DFT results

[DFT (r2SCAN)] Ge1 Pt8 Si3 (C2/m, No. 12), neutral vacancy on the Si sublattice (V(Si)) (site 2 of 2), 24-atom simulation cell, with respect to the elemental phases: formation energy E_f = 2.9 eV
[SevenNet-0 (machine-learned potential)] Al2 La1 O6 Y1 (R32, No. 155), neutral vacancy on the O sublattice (V(O)) (5-fold site), 40-atom simulation cell, with respect to the elemental phases: formation energy E_f = 7.5 eV
[optB86b-vdW] C2 Ta1 Zr1 (R3̄m, No. 166), neutral vacancy on the Zr sublattice (V(Zr)), 28-atom simulation cell, with respect to the elemental phases (remark: doubtful: it includes the strain energy of another functional's geometry): formation energy E_f = 6.4 eV
[DFT (LDA)] S1 Se7 Sn4 (Pm, No. 6), neutral S antisite on the Se site (S(Se)) (site 2 of 7), 24-atom simulation cell, with respect to the elemental phases: formation energy E_f = -0.2 eV
[PET-MAD-S 1.6 (machine-learned potential)] C1 Hf2 N2 Zr1 (Imm2, No. 44), neutral vacancy on the Hf sublattice (V(Hf)) (site 1 of 2), 30-atom simulation cell, with respect to the elemental phases: formation energy E_f = 3.8 eV
[DFT (LDA)] Cd3Hg2S5 (R3m), neutral S-on-Hg antisite (site 1 of 2), 30-atom cell, from the pure elements (remark: doubtful: it includes the strain energy of another functional's geometry): formation energy E_f = 2.0 eV
[DFT (r2SCAN)] S1 Se1 Sn1 (Imma, No. 74), neutral Sn self-interstitial (Snᵢ), 24-atom simulation cell, with respect to the elemental phases: formation energy E_f = 0.6 eV
[DFT-PBE] Hf1 Se1 Te1, neutral vacancy on the Te sublattice (V(Te)) in a sheet, biaxial strain ε∥ = +2%, cell size 36 atoms, pure-element references (remark: doubtful: it includes the strain energy of another functional's geometry): formation energy E_f = 2.1 eV
[DFT-PBEsol] Hf3 N4 Ti1 (Pm3̄m, No. 221), neutral vacancy on the Ti sublattice (V(Ti)), 32-atom simulation cell, with respect to the elemental phases (remark: doubtful: it includes the strain energy of another functional's geometry): formation energy E_f = 2.3 eV
[AM05] Al2 N5 Sc3 (R3̄m, No. 166), neutral vacancy on the Sc sublattice (V(Sc)) (site 2 of 2), 40-atom simulation cell, with respect to the elemental phases (remark: doubtful: it includes the strain energy of another functional's geometry): formation energy E_f = 9.6 eV
[DFT-PBEsol] Al2 Ga1 O6 Sc1 (R3, No. 146), neutral vacancy on the Sc sublattice (V(Sc)), 40-atom simulation cell, with respect to the elemental phases (remark: doubtful: it includes the strain energy of another functional's geometry): formation energy E_f = 13.1 eV
[PBE+D3(BJ)] Cd5 Hg1 S6 (P3m1, No. 156), neutral vacancy on the S sublattice (V(S)) (site 1 of 6), 36-atom simulation cell, with respect to the elemental phases (remark: doubtful: it includes the strain energy of another functional's geometry): formation energy E_f = 2.3 eV